Simulation summary

## BaLi2MgTe3(111) slab (No. 12)
DFT-r2SCAN results
γ_surf: 0.4 J/m2

## BiCsLi2 (No. 166)
r2SCAN+rVV10 results
volume: 33 A^3/atom

## BaMg2O12P2TlV (No. 147)
r2SCAN+rVV10 results
incompressibility: 67 GPa

## MoNbSi4(110) slab (No. 123), slab: large
RPBE results
RPBE adsorption energy of H: -0.15 eV
RPBE adsorption energy of S: -1.99 eV
RPBE adsorption energy difference E_ads(H) − E_ads(S): 1.85 eV